Simulation summary

Task: estimate the r2SCAN result for Cs₂AgZnF₆ (I4/mmm).
Answer: enthalpy of formation -2.41 eV atom⁻¹

Q: What does r2SCAN give for Ba₈Ag₂Ge (Cm)?
A: The avg. Bader charge (Ba) is 0.71 e, the avg. Bader charge (Ag) is -1.74 e and the avg. Bader charge (Ge) is -2.20 e.

Task: estimate the r²SCAN+rVV10 result for RbAg2HfBr8 (P-1).
Answer: electric field gradient V_zz at Hf -4.26 ×10²¹ V/m², asymmetry parameter of the electric field gradient at Hf 0.74, magnitude of the Hf quadrupole coupling constant 347 MHz and highest nuclear quadrupole resonance frequency of hafnium 70.0 MHz

Q: What does r2SCAN give for Sc₅Sn₂ (C2/c)?
A: The electric field gradient V_zz at Sn is -9.35 ×10²¹ V/m² and the asymmetry parameter of the electric field gradient at Sn is 0.18.

Q: What does r²SCAN+rVV10 give for K6HgS4 (P63mc)?
A: The avg. Bader charge (K) is 0.79 e, the avg. Bader charge (Hg) is 0.40 e and the avg. Bader charge (S) is -1.28 e.

Q: What does r2SCAN give for Sc6MoSb2 (P-62m)?
A: The shortest Sc–Mo bond length is 2.73 Å and the shortest Sc–Sb bond length is 2.97 Å.

Q: What does r²SCAN+rVV10 give for C20H40CuN6O6 (P-1)?
A: The electron DOS effective mass is 13 m_e, the effective density of states for electrons at T = 300 K is 1.2e+21 per cm³, the spacing of the two lowest conduction bands in the spin channel of the CBM is 1.30 eV, the energy distance to the bottom of the conduction band of opposite spin is 1.31 eV, the effective mass of holes is 49 m_e and the m_dh* is 10 m_e.

Task: estimate the r2SCAN result for Ca₅Ga₂As (I4/mcm).
Answer: average volume per atom 27.6 Å3/atom

Q: What does r2SCAN give for Cs₂ZrF₆ (P3̄m1)?
A: The CBM effective mass is 10.00 m_e.

Q: What does r2SCAN give for CaGeSeO₆ (P312)?
A: The shortest Se–O bond length is 1.80 Å, the shortest Ge–O bond length is 1.89 Å and the shortest Ca–O bond length is 2.37 Å.

Task: estimate the r²SCAN shifted to the HSE06 gap result for Li₃AgH₄ (Pmn2₁).
Answer: n(0) 2.02, electronic dielectric constant 4.10, n at 589 nm 2.12, optical birefringence (λ → ∞) 0.054, birefringence (λ = 589 nm) 0.067 and Abbe no. 15

Q: What does r2SCAN give for HfZrB₃ (Cmcm)?
A: The magnitude of the Zr quadrupole coupling constant is 16.7 MHz and the highest nuclear quadrupole resonance frequency of zirconium is 5.01 MHz.